DFT results

Formula & Symmetry & Case & Functional & Remark & Result \\
\hline
MnCo5Ga4 & P4/mmm & (110) surface, 4.0 Å film & PBEsol+DMFT & - & highest long-lived on-site d-electron moment in the paramagnetic (PM) phase 3.663 μB; maximum equal-time d-shell moment 3.806 μB \\
NiCu4 & - & (110) slab, roughly 8 Å in thickness, a {210} face of the cubic parent, outermost copper substituted with iridium & PBEsol+DMFT & - & highest long-lived on-site d-electron moment in the paramagnetic (PM) phase 0.387 μB; maximum equal-time d-shell moment 1.028 μB; m*/m_band 1.420 \\
ScV2 & #139 & (110) face, film thickness 9.0 Å & PBEsol+DMFT & - & highest long-lived on-site d-electron moment in the paramagnetic (PM) phase 0.698 μB; maximum equal-time d-shell moment 2.127 μB; m*/m_band 1.423 \\
FeNiSnO4 & Imma & - & PBEsol+DMFT & - & highest long-lived on-site d-electron moment in the paramagnetic (PM) phase 3.851 μB; maximum equal-time d-shell moment 3.870 μB \\
Nb2ZnAl3 & P63/mmc & - & PBEsol+DMFT & - & highest long-lived on-site d-electron moment in the paramagnetic (PM) phase 0.074 μB; maximum equal-time d-shell moment 1.744 μB \\
NiPdAl2Pb2 & #115 & - & PBEsol+DMFT & - & highest long-lived on-site d-electron moment in the paramagnetic (PM) phase 0.021 μB; maximum equal-time d-shell moment 0.946 μB; m*/m_band 1.055 \\
Rb2MnSe2 & #72 & neutral Rb_i defect, 30 atoms/cell & PBEsol+DMFT & not the ground state & highest long-lived on-site d-electron moment in the paramagnetic (PM) phase 4.790 μB; maximum equal-time d-shell moment 4.812 μB \\
Ni2In3 & #164 & Na_Ni defect, 1 out of 12 & PBEsol+DMFT & - & highest long-lived on-site d-electron moment in the paramagnetic (PM) phase 0.042 μB; maximum equal-time d-shell moment 0.954 μB \\
W2MoVO8 & #35 & (010) face, film thickness 10.2 Å & PBEsol+DMFT & - & highest long-lived on-site d-electron moment in the paramagnetic (PM) phase 2.086 μB; maximum equal-time d-shell moment 2.483 μB \\
BaFeTeO6 & #149 & neutral Te_i defect, 27 atoms/cell & PBEsol+DMFT & - & highest long-lived on-site d-electron moment in the paramagnetic (PM) phase 4.650 μB; maximum equal-time d-shell moment 4.685 μB \\
Mn2Ge & #194 & - & PBEsol+DMFT & - & highest long-lived on-site d-electron moment in the paramagnetic (PM) phase 3.242 μB; maximum equal-time d-shell moment 3.464 μB \\
Ta2MoCo8Ni & #156 & - & PBEsol+DMFT & - & highest long-lived on-site d-electron moment in the paramagnetic (PM) phase 0.616 μB; maximum equal-time d-shell moment 1.794 μB \\